Computed values

1. ScTa₂Ga₄(101) surface in I4/mmm, No. 139, 8.4 Å thick film: r²SCAN electronic density of states near the Fermi level (within about 0.2 eV) 0.604 states/eV per atom